First-principles data

Compound  Symmetry  Method  Result  experiment
SrMg2ZnF8  Cmmm  r²SCAN  pressure coefficient of the band gap dE_g/dP 34.6 meV/GPa; calculated hydrostatic deformation potential of the gap (dE_g/dlnV) -3.10 eV; calculated dE_g^dir/d ln V -2.90 eV; modulus of hydrostatic compression 89.6 GPa  -
LiInSe2  R-3m  r²SCAN  pressure coefficient of the band gap dE_g/dP -7.6 meV/GPa; calculated hydrostatic deformation potential of the gap (dE_g/dlnV) 0.33 eV; calculated dE_g^dir/d ln V 0.12 eV; modulus of hydrostatic compression 43.8 GPa  -
Sr3ZnNiO6  R-3c  r2SCAN+U  pressure coefficient of the band gap dE_g/dP 5.2 meV/GPa; calculated hydrostatic deformation potential of the gap (dE_g/dlnV) -0.67 eV; calculated dE_g^dir/d ln V -1.02 eV; modulus of hydrostatic compression 128 GPa  -
La2CrVS6  P21/c  r²SCAN  pressure coefficient of the band gap dE_g/dP -13.4 meV/GPa; calculated hydrostatic deformation potential of the gap (dE_g/dlnV) 1.15 eV; calculated dE_g^dir/d ln V 1.15 eV; logarithmic derivative of the magnetic moment with respect to volume 0.33; modulus of hydrostatic compression 85.6 GPa  -
Ag2MgTiS4  I-4  r²SCAN  pressure coefficient of the band gap dE_g/dP -2.5 meV/GPa; calculated hydrostatic deformation potential of the gap (dE_g/dlnV) 0.15 eV; calculated dE_g^dir/d ln V -0.38 eV; modulus of hydrostatic compression 60.2 GPa  -
rhombohedral BaBiO3  -  r²SCAN  pressure coefficient of the band gap dE_g/dP 1.7 meV/GPa; calculated hydrostatic deformation potential of the gap (dE_g/dlnV) -0.20 eV; calculated dE_g^dir/d ln V -1.11 eV; modulus of hydrostatic compression 119 GPa  BaBiO3 (C2/m): bulk modulus = 157 GPa (high-pressure X-ray diffraction)
Sr2Fe2O5  Pbam  r2SCAN+U  pressure coefficient of the band gap dE_g/dP -8.2 meV/GPa; calculated hydrostatic deformation potential of the gap (dE_g/dlnV) 1.00 eV; calculated dE_g^dir/d ln V 0.85 eV; logarithmic derivative of the magnetic moment with respect to volume 0.16; modulus of hydrostatic compression 122 GPa  -
CaTi2O4  Cmcm  r2SCAN+U  pressure coefficient of the band gap dE_g/dP -18.8 meV/GPa; calculated hydrostatic deformation potential of the gap (dE_g/dlnV) 3.32 eV; calculated dE_g^dir/d ln V 3.32 eV; logarithmic derivative of the magnetic moment with respect to volume 0.50; modulus of hydrostatic compression 176 GPa  -
Ba3Hf2ZrO9  P-3m1  r²SCAN  pressure coefficient of the band gap dE_g/dP 15.0 meV/GPa; calculated hydrostatic deformation potential of the gap (dE_g/dlnV) -2.53 eV; calculated dE_g^dir/d ln V -1.16 eV; modulus of hydrostatic compression 169 GPa  -
Na2CoSe2  Ibam  r²SCAN  pressure coefficient of the band gap dE_g/dP -41.5 meV/GPa; calculated hydrostatic deformation potential of the gap (dE_g/dlnV) 1.30 eV; calculated dE_g^dir/d ln V 1.57 eV; logarithmic derivative of the magnetic moment with respect to volume 0.26; modulus of hydrostatic compression 31.3 GPa  -
GaCrO3  C2/c  r2SCAN+U  pressure coefficient of the band gap dE_g/dP 17.0 meV/GPa; calculated hydrostatic deformation potential of the gap (dE_g/dlnV) -3.26 eV; calculated dE_g^dir/d ln V -3.73 eV; logarithmic derivative of the magnetic moment with respect to volume 0.18; modulus of hydrostatic compression 192 GPa  -
Hg3Se2Br2  C2/m  r2SCAN+rVV10  pressure coefficient of the band gap dE_g/dP -41.0 meV/GPa; calculated hydrostatic deformation potential of the gap (dE_g/dlnV) 1.04 eV; calculated dE_g^dir/d ln V 1.36 eV; modulus of hydrostatic compression 25.3 GPa  -
TlHPO3  P21/c  r²SCAN  pressure coefficient of the band gap dE_g/dP -64.2 meV/GPa; calculated hydrostatic deformation potential of the gap (dE_g/dlnV) 1.26 eV; calculated dE_g^dir/d ln V 1.08 eV; modulus of hydrostatic compression 19.6 GPa  -
In3Ga5O12  Ia-3d  r²SCAN  pressure coefficient of the band gap dE_g/dP 38.1 meV/GPa; calculated hydrostatic deformation potential of the gap (dE_g/dlnV) -6.48 eV; calculated dE_g^dir/d ln V -6.36 eV; modulus of hydrostatic compression 170 GPa  -
Na4BaSi2Se6  C2  r2SCAN+rVV10  pressure coefficient of the band gap dE_g/dP -47.2 meV/GPa; calculated hydrostatic deformation potential of the gap (dE_g/dlnV) 1.30 eV; calculated dE_g^dir/d ln V 1.13 eV; modulus of hydrostatic compression 27.6 GPa  -
Al2WO6  P42/mnm  r²SCAN  pressure coefficient of the band gap dE_g/dP 0.1 meV/GPa; calculated hydrostatic deformation potential of the gap (dE_g/dlnV) -0.02 eV; calculated dE_g^dir/d ln V -0.02 eV; modulus of hydrostatic compression 240 GPa  -